DFT results

HSE06 ΔSCF on HSE06+D3(BJ) geometries predicts that a Hf atom (bonded to 5 O at 1.93 to 2.36 Å and 1 S at 2.94 Å; 2.1 Å from the defect's centre; 1.4 Å into the amorphous HfO2 from the interface) at an O dangling bond (backed by two Hf) (charge 0; spin moment 1 μB; 1.2 Å into the amorphous HfO2 from the interface) in a stack of amorphous HfO2 on monolayer MoS2 (remark: atoms' shifts narrowly missed their lab check; one small model of the interface; the mean of any spin-split line; the frozen core made Hf's shifts 21% too large in test molecules) has a ΔEB(Hf 4f) relative to the same atom in the defect-free system of -0.05 eV.